Q: What does r²SCAN give for L10 MnGa (201) (P4/mmm)?
A: The γ_surf is 1.37 J/m2.

Task: estimate the r²SCAN result for Nb8NiBeSi2 (P422).
Answer: density 7.60 g/cm³, decomposition energy ΔE_d (compound minus competing phases) 19 meV atom⁻¹, atomization energy per atom 6.21 eV atom⁻¹ and density of states at the Fermi level 0.76 per eV per atom